1. reaction (Cp)* → cyclo[CCHCHCHCH]* + H* on Rh(111) precovered with 3.0 I per nm², lateral cell area: 1.01 nm²: harmonic transition-state theory on rev-vdW-DF2 (remark: this method missed its lab check on clean surfaces' barriers) log10 k_fwd (s⁻¹) at 200 °C 2.1, log10 k_fwd (s⁻¹) at 300 °C 4.0, log10 k_fwd (s⁻¹) at 400 °C 5.4, log10 of the reverse rate constant in s⁻¹ at 300 °C, per site at unit coverages 8.9
2. reaction MoHCp(CO)* → MoH(CO)* + (Cp)* on Mo(110): harmonic transition-state theory on RPBE//rev-vdW-DF2 (remark: the barrier may be too low, as DFT didn't follow the whole path; a much lower path may exist) log10 k_fwd (s⁻¹) at 200 °C -9.3, log10 k_fwd (s⁻¹) at 300 °C -5.6, log10 k_fwd (s⁻¹) at 400 °C -2.9, log10 of the reverse rate constant in s⁻¹ at 300 °C, per site at unit coverages -0.1
3. loss of one Cl atom from adsorbed AlHCl to the Ru(0001) surface, leaving AlH* and Cl*: harmonic transition-state theory on r²SCAN+rVV10//rev-vdW-DF2 (remark: the same calculation in rev-vdW-DF2 missed its lab check on barriers) log10 k_fwd (s⁻¹) at 200 °C 5.0, log10 k_fwd (s⁻¹) at 300 °C 6.2, log10 k_fwd (s⁻¹) at 400 °C 7.1, log10 of the reverse rate constant in s⁻¹ at 300 °C, per site at unit coverages 8.9